crystal; symmetry; functional; remark; highest zone-center phonon frequency [cm⁻¹]
CaYLi2In2; P-3m1; PET-OMat-S (machine-learned potential); without LO-TO splitting; 332
Ba4YBiO8; Cmmm; SevenNet-0 (machine-learned potential); without LO-TO splitting; 635
CoRhAl6; R3m, No. 160; SevenNet-0 (machine-learned potential); without LO-TO splitting; 389
AgInSb; R3m, No. 160; PET-OMAD-S (machine-learned potential); without LO-TO splitting; 135